DFT results

| Formula | Symmetry | System | Theory | Density of electronic states g(E) within roughly 0.2 eV on either side of the Fermi level [states/eV per atom] | Strain energy E_s [meV atom⁻¹] | Applied uniaxial stress (σ > 0 for tension) [GPa] |
|---|---|---|---|---|---|---|
| LaFe₂Ge₂ | I4/mmm, tetragonal | +0.8% [100] uniaxial strain | DFT-PBEsol | 0.818 | 0.415 | 1.181 |